Calculated properties

Crystal; Case; Method; Remark; G(top) − G(bottom) at 25 °C for the two points that set the ωB97M-V barrier [kJ mol⁻¹]
wet-etch step in which aqueous OH⁻ breaks the Ga-N bond of the GaN cluster model GaCl₂(H₂O)-NH₂; extra explicit H2O: 3, etchant: 1 mol/L, reaction type: hydrolysis; B3LYP-D4/C-PCM; "this method missed its lab check; the metal has fewer neighbors than in many solids, so may react far more easily than its film; the metal may hold too few waters; ωB97M-V's barriers on metals are below measured ones"; 27.6
breaking of the In-As bond in a cluster model of InAs, In(OH)₂(H₂O)-AsH₂, on reaction with H₂SO₄ in the aqueous phase; explicit solvation by 3 extra waters, 1 molar etchant in preassociated form, bond from metal to entering group formed first; B3LYP-D4/C-PCM; "this method missed its lab check; the metal has fewer neighbors than in many solids, so may react far more easily than its film; the metal may hold too few waters; ωB97M-V's barriers on metals are below measured ones"; 90.2